Computed values

Q: What does SevenNet-l3i5 (machine-learned potential) give for hexagonal LuYIr6BC3 (space group P-6m2) (remark: doubtful: the cell and its end members may not have kept one structure)?
A: The enthalpy of mixing ΔH<sub>mix</sub> from the P6/mmm end members LuYIr<sub>6</sub>B<sub>4</sub> and LuYIr<sub>6</sub>C<sub>4</sub> is 13.67 meV/atom.